First-principles data

K2 O2 S1 Ti1 in C2/c | HSE | calculated band gap: 3.9 eV